Formula, Case, Theory, Remark, pre-reaction complex (PRC) formation energy from the free gas molecule and the empty glass host [eV]
amorphous SiOCN with 11% H (modelled as Si40O40N18C10H14), "reaction Si-N + H2 → Si-H + H-N of one molecule with one Si-N bond, at one 1.71 Å bond picked as typical, with the attacked Si bonded to 1 O and 3 N, and the leaving N to 3 Si at angles of 117° and 135° to the bond", r²SCAN+rVV10, not checked against measurements; the glass is a bond-switching model, 1.49
Si₄₆N₃₂C₂₆H₂₈ model of a-SiCN:H at 21 at% H, "reaction Si-N + HF → Si-F + H-N of one molecule with one Si-N bond, a single 1.73 Å bond taken as typical, Si under attack has 2 Si–N and 2 Si–C bonds, leaving N bridges 3 Si with angles of 121° and 122° to the attacked bond", r²SCAN on r²SCAN+rVV10 geometries, not checked against measurements; the glass is a bond-switching model; this glass's gap and easiest reactions may be those of defects, -0.24
amorphous Y2Si2O7, "reaction Y-O + H2O → Y-OH + H-O of one molecule with one Y-O bond, at one 2.19 Å bond picked as typical, with the attacked Y bonded to 7 O, and the leaving O to 1 Si and 2 Y at angles of 108° and 141° to the bond", rev-vdW-DF2 on r²SCAN+rVV10 geometries, not checked against measurements; a learned potential made the glass; other bonds change too; the search is unsure in glasses with a metal, 0.54
amorphous SiBCN with 8% H (modelled as Si28B24N54C8H10), "reaction B-C + H2 → B-H + H-C of one molecule with one B-C bond, at one 1.61 Å bond picked as typical, with the attacked B bonded to 2 N and 1 C, and the leaving C to 1 B and 3 Si at angles of 102°, 110° and 132° to the bond", rev-vdW-DF2 on r²SCAN+rVV10 geometries, not checked against measurements; the glass is a bond-switching model; this glass's gap and easiest reactions may be those of defects, -0.19
amorphous Si₂N₂O network, "reaction Si-N + NH3 → Si-NH2 + H-N of one molecule with one Si-N bond, at one 1.87 Å Si–N bond selected for a low-energy product, attacked Si coordinated by 1 O and 3 N, leaving N by 3 Si at 89° and 153° to that bond", rev-vdW-DF2 on r²SCAN+rVV10 geometries, not checked against measurements; a learned potential made the glass, -0.36
fluorinated silica glass (SiOF) at 7 at.% F (simulated as Si₃₆F₈O₆₈), "reaction Si-F + HBr → Si-Br + HF of one molecule with one Si-F bond, one bond (1.58 Å) selected as representative, nearest neighbors of the attacked Si: F 1.58 Å, O 1.60 Å, O 1.60 Å, O 1.63 Å, leaving F bonded to 1 Si", rev-vdW-DF2 on r²SCAN+rVV10 geometries, not checked against measurements; the glass is a bond-switching model, -0.08
Si₃₆N₂₂C₂₈H₅₄ model of a-SiCN:H at 39 at% H, "reaction Si-H + H2 → Si-H + H2 of one molecule with one Si-H bond, scissile bond 1.48 Å, one site picked for a low-lying TS, Si reaction center bound to 1 H and 3 C, departing H bound to 1 Si", r²SCAN on r²SCAN+rVV10 geometries, not checked against measurements; the glass is a bond-switching model, 0.29
organosilica glass (SiCOH) with equimolar CH3 and Si (model composition Si₂₂C₂₂O₃₃H₆₆), "reaction Si-CH3 + H2 → Si-H + CH4 of one molecule with one Si-CH3 bond, single typical site: bond length 1.84 Å, Si under attack with 3 O and 1 C neighbors, departing C with 3 H and 1 Si neighbors and angles to the bond of 110°, 111° and 113°", r²SCAN on r²SCAN+rVV10 geometries, not checked against measurements; the glass is a bond-switching model, 0.06